First-principles data

tetragonal TaHfC₂ in P4/mmm was studied in PBE, where its density of electronic states g(E) within roughly 0.2 eV on either side of the Fermi level equals 0.272 states/eV per atom.
Nb2CN in Pmmn (+2% uniaxial strain along [001], other dimensions held) was studied in r2SCAN, where its density of electronic states g(E) within roughly 0.2 eV on either side of the Fermi level equals 0.402 states/eV per atom.